Calculated properties

Compound & Space group & System & Theory & Remark & Surface energy per unit area [J/m²] \\
\hline
SiBCP & Pmm2 & (010) surface & r2SCAN+rVV10 & - & 1.85 \\
RuPtP$_{8}$F$_{24}$ (10$\bar{1}$4) surface & R3m, #160 & - & r2SCAN+rVV10 & - & 0.11 \\
Zn3Ga2N4 & P63/mmc & (0001) surface & r2SCAN & - & 1.37 \\
NaSn$_{6}$Ge$_{24}$MoTe$_{32}$ (110) surface & Cm, #8 & - & r2SCAN+rVV10 & - & 0.36 \\
Cu$_{2}$CaS$_{2}$ (01$\bar{1}$1) surface & P$\bar{3}$m1, #164 & - & r2SCAN+rVV10 & - & 0.54 \\
VHgAgO$_{4}$ (111) surface & Fdd2, #43 & - & r2SCAN & may be polar & 0.63 \\
Tl4AlBr3Cl4 & P63 & (20-21) surface & r2SCAN+rVV10 & - & 0.21 \\
Zn$_{3}$K$_{3}$As$_{2}$P (302) surface & Cmcm, #63 & - & r2SCAN & - & 0.49 \\
Ti4Fe3Co & R-3m & (10-11) surface & r2SCAN & - & 2.70 \\
AgCuSe (copper silver selenide) & Cmcm, #63 & (100) surface & r2SCAN & - & 0.27 \\
ZnBi$_{2}$O$_{4}$ (100) surface & P4/ncc, #130 & - & r2SCAN & - & 0.45 \\
FeCoGe2 (210) surface & P2_1 & - & r2SCAN & - & 1.29 \\